Calculated properties

Rh_4 adsorbed on F-covered α-cristobalite SiO2(101) (4.9 F/nm²), most favorable adsorption geometry found, cluster unreacted with the surface; HSE06+D3(BJ)//r2SCAN+rVV10 (remark: the same calculation in r2SCAN+rVV10 missed its lab check; an atom lies within the surface; rests on an intact structure that is metastable against reacting with the surface); island binding energy per atom with respect to well-separated adatoms (> 0 if bound) 1.53 eV
elemental silicon, Ge-vacancy complex, total spin moment of 1 μB in the -1 charge state and 0 μB in the -2 charge state, with a metastable structure in the -1 charge state; DFT (r2SCAN) (remark: one vibration describes it poorly; one charge would lose its carrier to a band; such barriers missed their lab check, and real ones can be far lower); classical electron-capture energy barrier from the crossing of the configuration-coordinate curves, initial charge -1 0.12 eV; Marcus barrier for electron capture in charge state -1 0.06 eV